{"compound": "C_Hf point defect close to the interface of amorphous HfO2 on amorphous SiO2", "system": "interface 2, depth 0.1 Å into a-SiO2, 7 oxygen neighbors", "method": "HISS", "remark": "one site in one model; a metastable level in HSE06; includes a wider rearrangement of the stack; involves a charge at which the stack's own anions bond to each other; not converged with the cell's size; its depth differs with its charge; the same calculation in HSE06 missed its lab check", "(+2/+1) charge transition level above the VBM of amorphous HfO2 [eV]": 2.21}
{"compound": "near-interface oxygen vacancy in a-HfO2/a-Al2O3", "system": "interface 1, depth 4.1 Å into a-HfO2, 3 hafnium neighbors", "method": "r²SCAN", "remark": "one site in one model; the glass itself may hold the carrier; the same calculation in HSE06 missed its lab check", "(0/-1) charge transition level above the VBM of amorphous HfO2 [eV]": 4.11, "(-1/-2) charge transition level above the VBM of amorphous HfO2 [eV]": 4.31}